When a substitutional In impurity at the Au site (InAu) in Ag1 Au1 Zr2 (space group I4/mmm) (1 in 8) is calculated with HSE06, the ΔE_sub is 0.12 eV.